DFT results

Ti2Cu (I4/mmm), relaxed using the r2SCAN functional; HSE06; Sharvin conductance per unit area through the (001) plane: 0.312 ×10¹⁵ S/m²; Sharvin conductance per unit area through the (100) plane: 0.449 ×10¹⁵ S/m²; Sharvin conductance per unit area through the (110) plane: 0.467 ×10¹⁵ S/m²; Sharvin conductance per unit area through the (101) plane: 0.441 ×10¹⁵ S/m²; Sharvin conductance per unit area through the (111) plane: 0.464 ×10¹⁵ S/m²
CuSe2 (Pnnm), r2SCAN structure, axes c < a < b; LAK; Sharvin conductance per unit area through the (001) plane: 0.517 ×10¹⁵ S/m²; Sharvin conductance per unit area through the (100) plane: 0.613 ×10¹⁵ S/m²; Sharvin conductance per unit area through the (010) plane: 0.453 ×10¹⁵ S/m²; Sharvin conductance per unit area through the (110) plane: 0.587 ×10¹⁵ S/m²; Sharvin conductance per unit area through the (101) plane: 0.550 ×10¹⁵ S/m²; Sharvin conductance per unit area through the (011) plane: 0.525 ×10¹⁵ S/m²
HfMoGe (Pnma), relaxed using the r2SCAN functional, b the shortest axis and c the longest; PBEsol; Sharvin conductance per unit area through the (001) plane: 0.372 ×10¹⁵ S/m²; Sharvin conductance per unit area through the (100) plane: 0.367 ×10¹⁵ S/m²; Sharvin conductance per unit area through the (010) plane: 0.313 ×10¹⁵ S/m²; Sharvin conductance per unit area through the (110) plane: 0.331 ×10¹⁵ S/m²; Sharvin conductance per unit area through the (101) plane: 0.362 ×10¹⁵ S/m²; Sharvin conductance per unit area through the (011) plane: 0.318 ×10¹⁵ S/m²
D8m Mo5Si3, relaxed using the r2SCAN functional; LAK; Sharvin conductance per unit area through the (001) plane: 0.418 ×10¹⁵ S/m²; Sharvin conductance per unit area through the (100) plane: 0.492 ×10¹⁵ S/m²; Sharvin conductance per unit area through the (110) plane: 0.456 ×10¹⁵ S/m²; Sharvin conductance per unit area through the (101) plane: 0.437 ×10¹⁵ S/m²; Sharvin conductance per unit area through the (111) plane: 0.444 ×10¹⁵ S/m²
SrPdIn (Pnma), relaxed using the r2SCAN functional, b the shortest axis and c the longest; LAK; Sharvin conductance per unit area through the (111) plane: 0.454 ×10¹⁵ S/m²
Ta3B2 (P4/mbm), relaxed using the r2SCAN functional; HSE06; Sharvin conductance per unit area through the (001) plane: 0.598 ×10¹⁵ S/m²; Sharvin conductance per unit area through the (100) plane: 0.439 ×10¹⁵ S/m²; Sharvin conductance per unit area through the (110) plane: 0.431 ×10¹⁵ S/m²; Sharvin conductance per unit area through the (101) plane: 0.549 ×10¹⁵ S/m²; Sharvin conductance per unit area through the (111) plane: 0.519 ×10¹⁵ S/m²
K2Au3 (Immm), structure optimized with r2SCAN, axes chosen so that c > b > a; HSE06; Sharvin conductance per unit area through the (111) plane: 0.325 ×10¹⁵ S/m²
CaAu (Cmcm), r2SCAN structure, axes a < c < b; HSE06; Sharvin conductance per unit area through the (001) plane: 0.626 ×10¹⁵ S/m²; Sharvin conductance per unit area through the (100) plane: 0.373 ×10¹⁵ S/m²; Sharvin conductance per unit area through the (010) plane: 0.490 ×10¹⁵ S/m²; Sharvin conductance per unit area through the (110) plane: 0.401 ×10¹⁵ S/m²; Sharvin conductance per unit area through the (101) plane: 0.546 ×10¹⁵ S/m²; Sharvin conductance per unit area through the (011) plane: 0.617 ×10¹⁵ S/m²
Zr3AlN (Cmcm), r2SCAN structure, axes a < c < b; r2SCAN; Sharvin conductance per unit area through the (001) plane: 0.403 ×10¹⁵ S/m²; Sharvin conductance per unit area through the (100) plane: 0.707 ×10¹⁵ S/m²; Sharvin conductance per unit area through the (010) plane: 0.222 ×10¹⁵ S/m²; Sharvin conductance per unit area through the (110) plane: 0.681 ×10¹⁵ S/m²; Sharvin conductance per unit area through the (101) plane: 0.676 ×10¹⁵ S/m²; Sharvin conductance per unit area through the (011) plane: 0.358 ×10¹⁵ S/m²
Heusler ScPd2In, relaxed using the r2SCAN functional; HSE06 (remark: the lattice has imaginary phonons at 295 K in one or more functionals); Sharvin conductance per unit area through the (001) plane: 0.706 ×10¹⁵ S/m²; Sharvin conductance per unit area through the (110) plane: 0.760 ×10¹⁵ S/m²; Sharvin conductance per unit area through the (111) plane: 0.807 ×10¹⁵ S/m²
Cu7Cd4As (Pnnm), r2SCAN-relaxed structure, c < a < b; r2SCAN; Sharvin conductance per unit area through the (111) plane: 0.433 ×10¹⁵ S/m²
Heusler Rh2CuSn (Fm-3m), relaxed using the r2SCAN functional; PBEsol; Sharvin conductance per unit area through the (001) plane: 0.581 ×10¹⁵ S/m²; Sharvin conductance per unit area through the (110) plane: 0.532 ×10¹⁵ S/m²; Sharvin conductance per unit area through the (111) plane: 0.551 ×10¹⁵ S/m²
Mo2BC (Cmcm), r2SCAN-relaxed structure, c < a < b; r²SCAN + spin-orbit coupling (remark: the lattice has imaginary phonons at 295 K in one or more functionals); Sharvin conductance per unit area through the (001) plane: 0.765 ×10¹⁵ S/m²; Sharvin conductance per unit area through the (100) plane: 0.783 ×10¹⁵ S/m²; Sharvin conductance per unit area through the (010) plane: 0.399 ×10¹⁵ S/m²; Sharvin conductance per unit area through the (110) plane: 0.776 ×10¹⁵ S/m²; Sharvin conductance per unit area through the (101) plane: 0.757 ×10¹⁵ S/m²; Sharvin conductance per unit area through the (011) plane: 0.757 ×10¹⁵ S/m²
NaPb3 (Pm-3m), r2SCAN structure; HSE06; Sharvin conductance per unit area through the (001) plane: 0.693 ×10¹⁵ S/m²; Sharvin conductance per unit area through the (110) plane: 0.749 ×10¹⁵ S/m²; Sharvin conductance per unit area through the (111) plane: 0.761 ×10¹⁵ S/m²
ScNi2In (Fm-3m); PBEsol (remark: not checked against measurements); Sharvin conductance per unit area through the (001) plane: 0.745 ×10¹⁵ S/m²; Sharvin conductance per unit area through the (110) plane: 0.830 ×10¹⁵ S/m²; Sharvin conductance per unit area through the (111) plane: 0.890 ×10¹⁵ S/m²; orientation-averaged ballistic conductance per unit area: 0.827 ×10¹⁵ S/m²
Ti3O (P312), r2SCAN structure; PBEsol; Sharvin conductance per unit area through the (0001) plane: 0.263 ×10¹⁵ S/m²; Sharvin conductance per unit area through the (10-10) plane: 0.163 ×10¹⁵ S/m²; Sharvin conductance per unit area through the (11-20) plane: 0.169 ×10¹⁵ S/m²; Sharvin conductance per unit area through the (10-11) plane: 0.186 ×10¹⁵ S/m²
CaZn2Ge2 (I4/mmm), relaxed using the r2SCAN functional; HSE06; Sharvin conductance per unit area through the (001) plane: 0.264 ×10¹⁵ S/m²; Sharvin conductance per unit area through the (100) plane: 0.304 ×10¹⁵ S/m²; Sharvin conductance per unit area through the (110) plane: 0.308 ×10¹⁵ S/m²; Sharvin conductance per unit area through the (101) plane: 0.303 ×10¹⁵ S/m²; Sharvin conductance per unit area through the (111) plane: 0.307 ×10¹⁵ S/m²
B2 PdBe (Pm-3m); r2SCAN (remark: not checked against measurements; the lattice has imaginary phonons at 295 K in one or more functionals); Sharvin conductance per unit area through the (001) plane: 0.932 ×10¹⁵ S/m²; Sharvin conductance per unit area through the (110) plane: 0.925 ×10¹⁵ S/m²; Sharvin conductance per unit area through the (111) plane: 0.961 ×10¹⁵ S/m²; orientation-averaged ballistic conductance per unit area: 0.941 ×10¹⁵ S/m²
YAuAl (Pnma), relaxed using the r2SCAN functional, b the shortest axis and c the longest; PBEsol; Sharvin conductance per unit area through the (111) plane: 0.474 ×10¹⁵ S/m²
Sc2BC2 (I4/mmm), relaxed using the r2SCAN functional; HSE06; Sharvin conductance per unit area through the (001) plane: 0.565 ×10¹⁵ S/m²; Sharvin conductance per unit area through the (100) plane: 0.358 ×10¹⁵ S/m²; Sharvin conductance per unit area through the (110) plane: 0.385 ×10¹⁵ S/m²; Sharvin conductance per unit area through the (101) plane: 0.401 ×10¹⁵ S/m²; Sharvin conductance per unit area through the (111) plane: 0.412 ×10¹⁵ S/m²
Zr5Sn3P (P63/mcm), relaxed using the r2SCAN functional; PBEsol; Sharvin conductance per unit area through the (0001) plane: 0.377 ×10¹⁵ S/m²; Sharvin conductance per unit area through the (10-10) plane: 0.237 ×10¹⁵ S/m²; Sharvin conductance per unit area through the (11-20) plane: 0.241 ×10¹⁵ S/m²; Sharvin conductance per unit area through the (10-11) plane: 0.342 ×10¹⁵ S/m²
BaPdSb2 (Cmcm), relaxed using the r2SCAN functional, a the shortest axis and b the longest; r2SCAN (remark: without dispersion, so weakly bound layers or chains may lie too far apart); Sharvin conductance per unit area through the (111) plane: 0.313 ×10¹⁵ S/m²
Li2Sr3 (P42/mnm), relaxed using the r2SCAN functional; r²SCAN + spin-orbit coupling (remark: the structure isn't fully relaxed); Sharvin conductance per unit area through the (001) plane: 0.223 ×10¹⁵ S/m²; Sharvin conductance per unit area through the (100) plane: 0.221 ×10¹⁵ S/m²; Sharvin conductance per unit area through the (110) plane: 0.205 ×10¹⁵ S/m²; Sharvin conductance per unit area through the (101) plane: 0.234 ×10¹⁵ S/m²; Sharvin conductance per unit area through the (111) plane: 0.227 ×10¹⁵ S/m²
Ba (Fm-3m), r2SCAN structure; HSE06 (remark: this method found a gap on its coarse mesh, which may be false; the lattice has imaginary phonons at 295 K in one or more functionals); Sharvin conductance per unit area through the (001) plane: 0.0843 ×10¹⁵ S/m²; Sharvin conductance per unit area through the (110) plane: 0.0828 ×10¹⁵ S/m²; Sharvin conductance per unit area through the (111) plane: 0.0770 ×10¹⁵ S/m²